First-principles data

OH-terminated α-cristobalite SiO<sub>2</sub>(101) with 4.9 single Si-OH groups per nm², band of the bend of OH bonded to Si (mixed with the Si-O stretch of OH bonded to Si; motion of the slab's own bonds; one mode per cell) at the reacting site before the step O-H* + Si(nPr)Cl3 → O-Si(nPr)Cl2* + HCl, 1.6 nm² cell by PBEsol (remark: not checked against measurements; rough, from few k-points) -> infrared intensity (per cell, summed over both in-plane directions) 110 km/mol